Within DFT-r2SCAN, AsTe (space group I4/mmm) is found to have a volume of 27.5 Å³/atom.